First-principles data

BiIn3Te6 (R-3m, no. 166)
functional: r²SCAN+rVV10
magnetic moment per atom: 0.00 μB/atom